Y2Ru2Al in C2/c, no. 15 by r²SCAN => formation energy -0.5 eV/atom
Zr3CoGa3 in C2/m by r²SCAN => formation energy -0.6 eV/atom
YAg3Ga in Pmmn, no. 59 by r²SCAN => formation energy -0.2 eV/atom
Ir3PtAl4 in P4/mmm by r²SCAN => formation energy -1.0 eV/atom
C9H20O4S2 in P-1 by r2SCAN+rVV10 => formation energy -0.4 eV/atom
Hf4Rh7Sn6 in Im-3m by r²SCAN => formation energy -0.6 eV/atom
BaIrCuGa2 in P4/mmm by r²SCAN => formation energy -0.4 eV/atom
CaIn2Cl6 in C2/c, no. 15 by r2SCAN+rVV10 => formation energy -1.8 eV/atom
BaBe2(BO3)2 in C2/c by r²SCAN => formation energy -3.0 eV/atom
Sc4Rh2AuIn in R-3m by r²SCAN => formation energy -0.8 eV/atom
HfNTe in Pmmn by r2SCAN+rVV10 => formation energy -1.3 eV/atom
PbFePtO6 in P-3, no. 147 by r²SCAN => formation energy -1.0 eV/atom
ScRuAl2 in P21/m by r²SCAN => formation energy -0.6 eV/atom
CaMgAg4Ga2 in R-3m, no. 166 by r²SCAN => formation energy -0.2 eV/atom
ScIrSn2 in Cmcm, no. 63 by r²SCAN => formation energy -0.6 eV/atom
Hf2In in I4/mmm, no. 139 by r²SCAN => formation energy -0.2 eV/atom